Computed values

Q: What does r²SCAN give for monoclinic BiCa₈Sn₂ [#12]?
A: The formation energy per atom is -0.57 eV atom⁻¹.

Q: What does r²SCAN give for tetragonal MnNi₂Pd [#123]?
A: The imaginary part of the interband dielectric function at 0.5 eV is 15, the imaginary part of the interband dielectric function at 0.75 eV is 29, the imaginary part of the interband dielectric function at 1 eV is 36, the imaginary part of the interband dielectric function at 1.25 eV is 26, the imaginary part of the interband dielectric function at 1.5 eV is 21 and the imaginary part of the interband dielectric function at 2 eV is 26.